Simulation summary

[DFT-r2SCAN] F-43m ZnTe with [As_Te] = 1.1×10²¹ cm⁻³ (6.25% of Te sites), periodically arranged neutral impurities, cell dimensions from r2SCAN+rVV10 for the undoped crystal, no spin-orbit interaction (remark: not checked against measurements): dopant scattering strength for holes 0.23 eV from the band edge at scattering vector 0.73 Å⁻¹, as rms matrix element times cell volume = 68 eV Å³
[rev-vdW-DF2] clean monoclinic ZrO2(-111), ordered monolayer of the thiol C11H25NS (R-SH → RS* + H*, R = 11-aminoundecyl, H* on a surface anion), 4.51 × 10¹⁴ molecules/cm², 2 per cell (remark: this kind of calculation missed its lab check; such tilts were far too large; protons moved, so the layer isn't quite the equation's product): mean polar angle of the tail axes w.r.t. the surface normal = 42 deg
[DFT-HSE06] GaN, fluorine–vacancy complex (F_i–Vac_Ga), total spin moment of 0 μB in the -2 charge state and 1 μB in the -3 charge state (remark: a lower electronic state was found; one charge is never the lowest (negative U); from an extrapolated curve; such values missed their lab check): E(q = -3, Req of q = -2) − E(q = -3, Req of q = -3) = 3.91 eV
[HSEsol] OZn, nitrogen–indium complex (N_O–In_Zn), charge-state-specific ground-state geometry (remark: not checked against measurements): lowest principal value of the force dipole tensor at defect charge q = +1, Fermi level at the top of the valence band (positive when it dilates the crystal) = 5.9 eV, intermediate principal value of the elastic dipole tensor (positive = expansive) for charge state +1, Fermi level at the VBM = 10.6 eV, most positive principal value of the elastic dipole tensor for charge state +1, Fermi level pinned at the VBM (positive for an expansive defect) = 11.2 eV
[DFT-HSE06] rutile GeO2 (P4_2/mnm, #136), aluminum–aluminum complex (Al_Ge–Al_Ge), charge -1, spin 1/2, about Cs symmetry, nucleus: O with 2 Ge at 1.85 to 1.87 Å and 1 Al at 1.91 Å, 2.67 Å from the atom with the most spin, mean of 2 alike: Np↑ − Np↓ in the atom's PAW sphere = 0.023 electrons
[r2SCAN+rVV10 + harmonic transition-state theory on rescaled rev-vdW-DF2 geometries and vibrations] diffusion of subsurface S toward the Si-terminated PtSi(011) surface, cell convention b < a < c, S, 1.3 nm⁻², most stable site with depth d ≤ 2.37 Å → most stable site on the surface (remark: not checked against measurements; a host atom moved far off its site; metastable, as a structure with a displaced host atom lies lower; the saddle leads to a state with a displaced host atom): log10 k (k in s⁻¹) at 200 °C = 12.2, log10 k (k in s⁻¹) at 300 °C = 12.4, log10 k (k in s⁻¹) at 400 °C = 12.5
[r2SCAN-D4/SMD//B3LYP-D4] OH⁻-mediated Al–P bond scission in the AlP model cluster AlCl2(H2O)-PH2 in water, hydrolysis reaction, 3 additional explicit waters, etchant concentration 1 mol/L (remark: this method missed its lab check; includes the metal's uptake of water; the metal may hold too few waters): Gibbs free energy of the reactant complex relative to the separated reactants at 25 °C = -77.2 kJ/mol, relative free energy of the transition state with respect to the separated reactants, Al-P scission and H transfer at 25 °C = -33.0 kJ/mol, Gibbs free energy of the product complex relative to the separated reactants at 25 °C = -153.2 kJ/mol
[DFT-r2SCAN] cubic La2O3, substitutional calcium on the lanthanum site (Ca_La), 24d site, 6-fold O coordination, mean distance 2.45 Å: Bader charge of the Ca atom in charge state +1 = 1.57 e, Bader charge of the Ca atom in charge state -1 = 1.59 e